First-principles data

## Co4Ta4Si7 (I4/mmm, tetragonal)
PBE results
lattice parameter a: 12.55 angstrom
unit-cell parameter c: 4.970 angstrom
experiment: a = 12.524, c = 4.962 Å (Co4Zr4Ge7 type)

## Al3As2P (P3m1)
GFN1-xTB (tight binding) results
lowest zone-centre optic mode frequency (negative when imaginary): 45.73 1/cm

## L10 TiGa (P4/mmm, tetragonal), (001) plane strained biaxially by +2.4%
PBEsol results
lattice parameter a: 2.843 angstrom
unit-cell parameter c: 3.823 angstrom
ρ: 6.320 g/cm^3
mean nearest-neighbor separation: 2.774 angstrom
smallest first-neighbour distance of gallium: 2.774 angstrom
maximum first-shell Ga–neighbour separation r_max: 2.843 angstrom

## wurtzite manganese mononitride, (0001) plane strained biaxially by -1%
PBEsol results
strain perpendicular to the (0001) plane: 1.099 %